First-principles data

HSE06 ΔSCF on r2SCAN+rVV10 geometries predicts that an F atom (bonded to Si; one of 2 alike) of intact adsorbed SiF4 on aminated m-HfO2(001) surface with bridging NH2 and bridging OH coverages of 3.8 and 3.8 nm⁻², respectively (surface coverage 0.95 nm⁻²) (remark: its lab check passed, but had no case like this; the surface is metastable, as it has a lower form) has a F 1s BE (vs. E_vac of the adsorbate-free surface, one-point calibration to experiment) of 689.90 eV.
r2SCAN ΔSCF on r2SCAN+rVV10 geometries predicts that an F atom (bonded to Ir of the surface) of the adsorbed product of the step WF6 → WF5* + F* on Ir(111) (clean surface) (surface coverage 0.98 nm⁻²) (remark: its lab check passed, but had no case like this; the product may have lower forms) has a F 1s core-level binding energy relative to EF (calibrated against one experimental peak) of 681.73 eV.
r2SCAN ΔSCF on r2SCAN+rVV10 geometries gives an F atom (bonded to S, and to Ru of the surface; one of 2 alike) of intact adsorbed SF4 on Ru(0001) slab with an ordered (2×2) overlayer of O adatoms in threefold hcp positions (¼ monolayer) (surface coverage 0.99 nm⁻²) (remark: its lab check passed, but had no case like this; at best metastable, as a reacted form is lower; a bond of the surface opens) a F 1s core-level binding energy relative to EF (calibrated against one experimental peak) of 683.88 eV.